Computed values

| Compound | Space group | Functional | Result |
|---|---|---|---|
| Y2ScH3I6 | Cm | PET-OMat-S+D3(BJ) (machine-learned potential) | Hill-averaged shear modulus GH 16.77 GPa; Young's modulus (Voigt–Reuss–Hill average) 42.58 GPa; highest phonon frequency at q = 0 for the cell used in the calculation 1014 cm^-1; formation energy referenced to the R3m phases of ScHI2 and YHI2 6.252 meV atom⁻¹; Poisson's ratio (Hill) 0.269 |
| Zr2SeS3 | Pm | r2SCAN+D3(BJ) | Hill-averaged shear modulus GH 24.98 GPa; Young's modulus (Voigt–Reuss–Hill average) 61.00 GPa; Poisson's ratio (Hill) 0.221 |
| AgTeCl2F4 | I4/mmm | PET-MAD-S 1.6 (machine-learned potential) | Hill-averaged shear modulus GH 10.40 GPa; Young's modulus (Voigt–Reuss–Hill average) 28.81 GPa; highest phonon frequency at q = 0 for the cell used in the calculation 472.7 cm^-1; Poisson's ratio (Hill) 0.385 |
| orthorhombic AgHg2GaSe2S2 | Fmm2 | PET-OMat-S (machine-learned potential) | Hill-averaged shear modulus GH 16.57 GPa; Young's modulus (Voigt–Reuss–Hill average) 44.67 GPa; highest phonon frequency at q = 0 for the cell used in the calculation 294.1 cm^-1; formation energy referenced to the I-42m phases of AgHg2GaSe4 and AgHg2GaS4 5.270 meV atom⁻¹; Poisson's ratio (Hill) 0.347; longitudinal sound velocity vl (polycrystalline) 3.351 km s⁻¹ |
| hexagonal Sc3Zn4Si2 | P-62m | MACE-MPA-0 (machine-learned potential) | Hill-averaged shear modulus GH 60.79 GPa; Young's modulus (Voigt–Reuss–Hill average) 148.1 GPa; second-order elastic constant C11 143.3 GPa; second-order elastic constant C12 39.55 GPa; second-order elastic constant C13 64.99 GPa; second-order elastic constant C33 175.0 GPa |
| tetragonal Cr2CoNi5 | I4/mmm | MEAM (force field) | Hill-averaged shear modulus GH 78.58 GPa; Young's modulus (Voigt–Reuss–Hill average) 208.3 GPa; highest phonon frequency at q = 0 for the cell used in the calculation 277.7 cm^-1; formation energy referenced to the Pm-3m phases of CrNi3 and CrCo3 -3.021 meV atom⁻¹; Poisson's ratio (Hill) 0.325; longitudinal sound velocity vl (polycrystalline) 5.968 km s⁻¹ |
| orthorhombic AsNF2 | Cmc2_1 | HSE06+D3 | Hill-averaged shear modulus GH 6.53 GPa; Young's modulus (Voigt–Reuss–Hill average) 17.16 GPa; Poisson's ratio (Hill) 0.313 |
| triclinic Fr3CsH4O4 | P1 | PET-MAD-S 1.6 (machine-learned potential) | Hill-averaged shear modulus GH 13.50 GPa; Young's modulus (Voigt–Reuss–Hill average) 33.31 GPa; highest phonon frequency at q = 0 for the cell used in the calculation 3482 cm^-1; formation energy referenced to the Cmc21 phases of FrHO and CsHO 3.905 meV atom⁻¹; Poisson's ratio (Hill) 0.234; longitudinal sound velocity vl (polycrystalline) 2.504 km s⁻¹ |
| rhombohedral LiAgPbMnCl6 | R3 | PET-OMat-S (machine-learned potential) | Hill-averaged shear modulus GH 9.19 GPa; Young's modulus (Voigt–Reuss–Hill average) 24.83 GPa; highest phonon frequency at q = 0 for the cell used in the calculation 235.8 cm^-1; formation energy referenced to the R-3 phases of Ag2PbMnCl6 and Li2PbMnCl6 1.293 meV atom⁻¹; Poisson's ratio (Hill) 0.350; longitudinal sound velocity vl (polycrystalline) 3.235 km s⁻¹ |
| Mg3Y3PtSi2 | P-62m | PET-OMat-S (machine-learned potential) | Hill-averaged shear modulus GH 52.59 GPa; Young's modulus (Voigt–Reuss–Hill average) 128.7 GPa; second-order elastic constant C11 141.0 GPa; second-order elastic constant C12 34.98 GPa; second-order elastic constant C13 54.12 GPa; second-order elastic constant C33 128.9 GPa |
| In2AlPAs2 | I-4m2 | PET-OMAD-S (machine-learned potential) | Hill-averaged shear modulus GH 29.19 GPa; Young's modulus (Voigt–Reuss–Hill average) 75.63 GPa; second-order elastic constant C11 108.4 GPa; second-order elastic constant C12 27.74 GPa; second-order elastic constant C13 48.82 GPa; second-order elastic constant C33 86.60 GPa |
| orthorhombic TaNb2W2Si10 | Fmmm | PET-OMat-S (machine-learned potential) | Hill-averaged shear modulus GH 131.1 GPa; Young's modulus (Voigt–Reuss–Hill average) 317.8 GPa; Poisson's ratio (Hill) 0.212; longitudinal sound velocity vl (polycrystalline) 6.770 km s⁻¹; S-wave velocity of the polycrystalline material 4.091 km s⁻¹; Debye temperature (elastic) 554.1 K |
| Cs4Au2AsP | Amm2 | PET-OMat-S+D3(BJ) (machine-learned potential) | Hill-averaged shear modulus GH 7.62 GPa; Young's modulus (Voigt–Reuss–Hill average) 20.24 GPa; highest phonon frequency at q = 0 for the cell used in the calculation 289.5 cm^-1; formation energy referenced to the Cmcm phases of Cs2AuAs and Cs2AuP 0.093 meV atom⁻¹; Poisson's ratio (Hill) 0.329; longitudinal sound velocity vl (polycrystalline) 2.213 km s⁻¹ |
| Y3Ni2AuIn3 | P-62m | PET-OMat-S (machine-learned potential) | Hill-averaged shear modulus GH 33.08 GPa; Young's modulus (Voigt–Reuss–Hill average) 87.31 GPa; second-order elastic constant C11 128.4 GPa; second-order elastic constant C12 52.78 GPa; second-order elastic constant C13 71.32 GPa; second-order elastic constant C33 86.79 GPa |
| orthorhombic RbAgO2 | Pmmm | DFT (PBEsol) | Hill-averaged shear modulus GH 22.54 GPa; Young's modulus (Voigt–Reuss–Hill average) 58.50 GPa; Poisson's ratio (Hill) 0.297; longitudinal sound velocity vl (polycrystalline) 3.778 km s⁻¹; S-wave velocity of the polycrystalline material 2.028 km s⁻¹; Debye temperature (elastic) 261.9 K |
| MnFeCo2 | P4/mmm | PET-OMat-S (machine-learned potential) | Hill-averaged shear modulus GH 90.12 GPa; Young's modulus (Voigt–Reuss–Hill average) 227.5 GPa; second-order elastic constant C11 295.7 GPa; second-order elastic constant C12 67.21 GPa; second-order elastic constant C13 117.5 GPa; second-order elastic constant C33 238.0 GPa |
| Ti3CuPt2 | P4/mmm | PET-OMAD-S (machine-learned potential) | Hill-averaged shear modulus GH 66.24 GPa; Young's modulus (Voigt–Reuss–Hill average) 175.5 GPa; second-order elastic constant C11 245.3 GPa; second-order elastic constant C12 118.9 GPa; second-order elastic constant C13 134.8 GPa; second-order elastic constant C33 234.0 GPa |
| monoclinic Ti8Al3Ga3 | C2/m | SevenNet-0 (machine-learned potential) | Hill-averaged shear modulus GH 40.62 GPa; Young's modulus (Voigt–Reuss–Hill average) 109.2 GPa; highest phonon frequency at q = 0 for the cell used in the calculation 428.3 cm^-1; formation energy referenced to the P6/mmm phases of Ti4Al3 and Ti4Ga3 -11.15 meV atom⁻¹; Poisson's ratio (Hill) 0.344; longitudinal sound velocity vl (polycrystalline) 5.948 km s⁻¹ |
| tetragonal LiZn3Sc8Ni4 | I4/mmm | PET-OMat-S (machine-learned potential) | Hill-averaged shear modulus GH 36.25 GPa; Young's modulus (Voigt–Reuss–Hill average) 93.81 GPa; highest phonon frequency at q = 0 for the cell used in the calculation 368.1 cm^-1; formation energy referenced to the P4/mmm phases of LiSc2Ni and ZnSc2Ni -4.124 meV atom⁻¹; Poisson's ratio (Hill) 0.294; longitudinal sound velocity vl (polycrystalline) 5.116 km s⁻¹ |
| triclinic Mg4Zn2CoNiF16 | P-1 | SevenNet-0 (machine-learned potential) | Hill-averaged shear modulus GH 36.08 GPa; Young's modulus (Voigt–Reuss–Hill average) 94.81 GPa; highest phonon frequency at q = 0 for the cell used in the calculation 464.1 cm^-1; formation energy referenced to the P-1 phases of Mg2ZnCoF8 and Mg2ZnNiF8 -0.817 meV atom⁻¹; Poisson's ratio (Hill) 0.314; longitudinal sound velocity vl (polycrystalline) 5.875 km s⁻¹ |
| tetragonal ZrNiSi | P4/nmm | PET-OMat-S (machine-learned potential) | Hill-averaged shear modulus GH 83.12 GPa; Young's modulus (Voigt–Reuss–Hill average) 211.0 GPa; second-order elastic constant C11 225.0 GPa; second-order elastic constant C12 97.37 GPa; second-order elastic constant C13 120.2 GPa; second-order elastic constant C33 254.1 GPa |
| Y3Si2 | P4/mbm | PET-OMat-S (machine-learned potential) | Hill-averaged shear modulus GH 41.08 GPa; Young's modulus (Voigt–Reuss–Hill average) 103.7 GPa; second-order elastic constant C11 133.2 GPa; second-order elastic constant C12 40.19 GPa; second-order elastic constant C13 53.72 GPa; second-order elastic constant C33 96.56 GPa |
| tetragonal Mg6AuZn | I4/mmm | MACE-MPA-0 (machine-learned potential) | Hill-averaged shear modulus GH 17.43 GPa; Young's modulus (Voigt–Reuss–Hill average) 46.12 GPa; second-order elastic constant C11 73.14 GPa; second-order elastic constant C12 17.92 GPa; second-order elastic constant C13 40.22 GPa; second-order elastic constant C33 48.46 GPa |
| tetragonal Ta8Rh | I4/mmm | PET-OMat-S (machine-learned potential) | Hill-averaged shear modulus GH 54.36 GPa; Young's modulus (Voigt–Reuss–Hill average) 149.5 GPa; second-order elastic constant C11 272.2 GPa; second-order elastic constant C12 155.0 GPa; second-order elastic constant C13 168.3 GPa; second-order elastic constant C33 263.3 GPa |
| tetragonal BeCdSn2P4 | I-4 | PET-OMat-S+D3(BJ) (machine-learned potential) | Hill-averaged shear modulus GH 37.44 GPa; Young's modulus (Voigt–Reuss–Hill average) 95.12 GPa; second-order elastic constant C11 99.94 GPa; second-order elastic constant C12 52.46 GPa; second-order elastic constant C13 52.70 GPa; second-order elastic constant C33 105.7 GPa |
| tetragonal Ba4MgIn | P4/mmm | DFT (PBEsol) | Hill-averaged shear modulus GH 9.63 GPa; Young's modulus (Voigt–Reuss–Hill average) 23.61 GPa; second-order elastic constant C11 27.27 GPa; second-order elastic constant C12 9.99 GPa; second-order elastic constant C13 10.25 GPa; second-order elastic constant C33 17.01 GPa |
| Sc6WSb2 | P-62m | DFT (PBEsol) | Hill-averaged shear modulus GH 46.63 GPa; Young's modulus (Voigt–Reuss–Hill average) 116.8 GPa; second-order elastic constant C11 140.4 GPa; second-order elastic constant C12 53.20 GPa; second-order elastic constant C13 53.08 GPa; second-order elastic constant C33 112.3 GPa |
| orthorhombic LaCuO3 | Pbcm | DFT (PBEsol) | Hill-averaged shear modulus GH 53.76 GPa; Young's modulus (Voigt–Reuss–Hill average) 141.2 GPa; Poisson's ratio (Hill) 0.314; longitudinal sound velocity vl (polycrystalline) 5.693 km s⁻¹; S-wave velocity of the polycrystalline material 2.967 km s⁻¹ |
| orthorhombic Cu2InSb | Pmc2_1 | MACE-MPA-0 (machine-learned potential) | Hill-averaged shear modulus GH 15.34 GPa; Young's modulus (Voigt–Reuss–Hill average) 42.86 GPa; highest phonon frequency at q = 0 for the cell used in the calculation 164.8 cm^-1; Poisson's ratio (Hill) 0.397; longitudinal sound velocity vl (polycrystalline) 3.348 km s⁻¹; S-wave velocity of the polycrystalline material 1.384 km s⁻¹ |
| orthorhombic HfZr2Co | Cmc2_1 | SevenNet-l3i5 (machine-learned potential) | Hill-averaged shear modulus GH 20.81 GPa; Young's modulus (Voigt–Reuss–Hill average) 58.54 GPa; highest phonon frequency at q = 0 for the cell used in the calculation 172.6 cm^-1; formation energy referenced to the Cmcm phases of Zr3Co and Hf3Co -0.292 meV atom⁻¹; Poisson's ratio (Hill) 0.407; longitudinal sound velocity vl (polycrystalline) 3.875 km s⁻¹ |
| tetragonal CoNi2Cu2Al5 | P4mm | PET-OMat-S (machine-learned potential) | Hill-averaged shear modulus GH 55.97 GPa; Young's modulus (Voigt–Reuss–Hill average) 148.4 GPa; second-order elastic constant C11 172.7 GPa; second-order elastic constant C12 128.8 GPa; second-order elastic constant C13 127.1 GPa; second-order elastic constant C33 168.8 GPa |
| trigonal CsTlZn2Sb2 | P-3m1 | PET-OMat-S (machine-learned potential) | Hill-averaged shear modulus GH 14.56 GPa; Young's modulus (Voigt–Reuss–Hill average) 35.90 GPa; second-order elastic constant C11 61.14 GPa; second-order elastic constant C12 18.20 GPa; second-order elastic constant C13 10.98 GPa; second-order elastic constant C33 23.54 GPa |